First-principles data

[hybrid DFT (HSE06)] monoclinic HfPbTl2S4 in C2/c, No. 15: theoretical largest energy gap near the Fermi level = 1.427 eV, theoretical energy gap between occupied and unoccupied states = 1.427 eV
[r2SCAN+D3(BJ)] monoclinic TiHfS2Se2 in C2/m, No. 12, neutral S vacancy (V(S)), supercell size: 36 atoms, reference: pure elements: E_form = 3.24 eV
[DFT (r2SCAN)] MgGe2O5 in Pbam: hole conductivity effective mass (directional harmonic mean) = 2.583 m0
[PBEsol+D3(BJ)] monoclinic LiNaH2S2 in C2, No. 5, As on the S site (As(S)), sublattice concentration 1/8 (remark: doubtful: the result may have an error that comes from the set-up or the analysis): largest local spin magnetic moment μ_spin = 0.365 μB
[hybrid DFT (HSE06)] tetragonal InIr2Ca2 in P4/mbm, No. 127 (remark: doubtful: it includes the strain energy of another functional's geometry): ΔEf = -0.42 eV/atom
[rSCAN] monoclinic bichromate of potash (K2Cr2O7) in C2/c, No. 15: theoretical largest energy gap near the Fermi level = 3.041 eV, theoretical energy gap between occupied and unoccupied states = 3.041 eV
[BEEF-vdW] orthorhombic CoUGe in Pnma, No. 62 (remark: doubtful: it includes the strain energy of another functional's geometry): ΔEf = -0.36 eV/atom
[DFT (r2SCAN)] 15R-carborundum, Te on the Si site (Te(Si)) (site 4 of 5), sublattice concentration 1/35: energy of substitution = 7.58 eV